Calculated properties

HSE06 at r²SCAN's lattice gives a substitutional O impurity adjacent to a substitutional O impurity in cubic diamond (C) (charge -1, Cs but nearly C2h symmetry, atom: the defect's O with the shorter distance to its nearest C, with 2 C as neighbours) an Einstein frequency along the stiffest axis (all other atoms fixed) of 986 1/cm.